Computed values

HISS predicts that O vacancy with added N near the amorphous La$_2$O$_3$/amorphous SiO$_2$ interface (0.5 Å into the a-La$_2$O$_3$ from interface 1) (remark: one site in one model; a metastable level in HSE06; the same calculation in HSE06 missed its lab check) has a transition level above valence band of amorphous La2O3 (+1/0) of 2.69 eV and a transition level above valence band of amorphous La2O3 (0/-1) of 2.26 eV.